DFT results

formula  case  theory  remark  result
fcc Rh Σ9 (221)[1-10] symmetrical tilt grain boundary with Mn impurity  substituting on the most compressed Rh site, one solute atom per 0.87 nm²  r²SCAN  this method missed its lab check  segregation energy from a substitutional site in bulk Rh (negative if bound) -0.04 eV
Si at the coincidence interface of Rh(111) with bcc Ta(110)  one solute atom per 0.75 nm², matched at 6:5 surface cells, rotated by 19.5°, Ta strained by -0.4% and -2.4%  r²SCAN  not checked against measurements; an idealized interface, with no sites tried inside the Ta  segregation energy from a substitutional site in bulk Rh (negative if bound) (most stable site) -0.07 eV